DFT results

According to r2SCAN, tetragonal Co<sub>2</sub>LaGeSi (No. 107) has a largest atomic moment of 0.92 μB, a magnetisation of 0.00 T, a size of the spin polarisation at Fermi level of 0.0 % and a lead of parallel spins over the best other order of -16 meV per magnetic atom.

According to PBE, the (110) surface plane of cubic CaScRh<sub>2</sub> intermetallic (No. 225) has a surface energy of 1.1 J/m2.

According to PBE, tetragonal Ba<sub>4</sub>Y<sub>3</sub>Pb<sub>4</sub> intermetallic (No. 111) has a largest atomic moment of 0.15 μB, a magnetisation of 0.02 T, a size of the spin polarisation at Fermi level of 78 % and a lead of parallel spins over the best other order of 8 meV per magnetic atom.

According to band alignment in G0W0 (on r²SCAN's bands), the (100) surface plane of monoclinic MgSnI<sub>4</sub> (magnesium tin iodide) (No. 13) has an ionisation energy by G0W0 at the most stable face of 6.76 eV and an electron affinity by G0W0 of 3.17 eV.